Computed values

With LAK on r2SCAN geometries, we obtain for a Ga atom (bonded to 4 O; to 5 O without the defect; 2.13 Å from the defect) at an O vacancy holding one H (charge +1; as H on metal; the missing O was bonded to 2 Ga and 1 Zn; nearest metals Ga at 1.7 Å, Zn at 1.8 Å, Ga at 2.1 Å, Zn at 3.6 Å and In at 3.6 Å) in amorphous InGaZnO4 (cooled at 3 K/ps) (remark: such values missed their lab check; a learned potential made the glass; includes a lasting rearrangement of the glass) a ⁷¹Ga C_Q of -21.7 MHz.
With HSE06 on r2SCAN geometries, we obtain for a Ga atom (bonded to 4 O; 3.50 Å from the defect) at an O vacancy holding one H (charge +1; as H on metal; the missing O was bonded to 3 Ga; nearest metals Ga at 1.7 Å, Ga at 2.0 Å, Ga at 2.2 Å, Ga at 3.5 Å and Ga at 3.5 Å) in a-In–Ga–Zn–O with cation ratio In:Ga:Zn = 1:3:2 (remark: such values missed their lab check; a learned potential made the glass; the sign means little, as η is near 1) a ⁷¹Ga C_Q of 19.4 MHz.
With HSE06 on r2SCAN geometries, we obtain for a Ga atom (bonded to 4 O at 1.79 to 1.97 Å) in amorphous Ga2O3 (defect-free, quenched sample 2) (remark: such values missed their lab check; a learned potential made the glass) a ⁷¹Ga C_Q of 36.2 MHz.